When the band of the antisymmetric C-H stretch of CH3 bonded to Si (6 modes per cell) at the reacting site before the step O-SiMe3* + SiH2(NEt2)2 → O-SiH2(NEt2)* + SiMe3(NEt2) (earlier: SiMe3(NMe2) binds at O-H and loses NMe2 as HNMe2) on SiO2(101) (α-cristobalite, 4.9 single silanols/nm²) (cell covering 1.6 square nanometres) is calculated with r²SCAN+rVV10 (remark: such values missed their lab check in r2SCAN+rVV10), the intensity-weighted mean harmonic frequency is 3094 cm-1, the band position with Morse anharmonic correction is 2968 cm-1 and the ω_harm (D in place of H) is 2288 cm-1.